Calculated properties

a hydrogen-like model (on r2SCAN's band mass) gives Li_i in PdGe64 in R-3m, No. 166 (remark: a hydrogen-like estimate) a donor ionization energy ΔED from the conduction band edge of 0.00 eV and a trap depth of the deepest defect level, relative to the nearest band edge of 0.00 eV.